Simulation summary

We ran r2SCAN+rVV10 on Ge(100) 2×1 with each dimer OH-capped on one atom and H-capped on the other, the OH-capped atoms all on the same side of the row, and 0.8 Cl per nm² substituted for OH (1.28 nm^2 surface supercell) and found that its initial mean Bader charge of surface Ge later bonded to 1 added Cl is 0.65 e, its final-state mean Bader charge of surface germanium bonded to 1 added Cl is 0.45 e, its mean d(Ge–Ge) of intact back bonds, pre-modification, surface Ge receiving 1 added Cl is 2.469 Å and its mean interatomic distance along intact Ge–Ge back bonds in the modified surface, for surface Ge binding 1 added Cl is 2.467 Å.
When initially bare monoclinic WO3(001), after adsorbing 3.7 HBr per nm² (1.08 nm² cell) is calculated with r2SCAN+rVV10, the initial mean Bader charge of surface O later bonded to 1 added H is -0.79 e and the final-state mean Bader charge of surface oxygen bonded to 1 added H is -1.07 e.